Calculated properties

When InAl5Sb6 (P31m) (-1.2% biaxial strain in the (10-10) plane) is calculated with DFT (PBE), the hole mass (harmonic mean over directions) is 0.173 m_e, the energy relative to the unstrained cell is 2.775 meV/atom and the mean in-plane stress, positive in tension is -1.192 GPa.